Calculated properties

compound & space group & functional & mean Bader charge (Mg) [e] & mean Bader charge (Mn) [e] & mean Bader charge (B) [e] \\
\hline
hexagonal MgMnB$_{4}$ & P6/mmm, #191 & DFT (r2SCAN) & 1.68 & 1.07 & -0.69 \\